{"formula": "gaseous SnH3(SiH3)⁻", "case": "doublet, anion of: trihydrido(silyl)tin", "xc": "ωB97X-D3(BJ)", "remark": "the ion is at best metastable", "largest H-Sn-Si angle [degrees]": 153}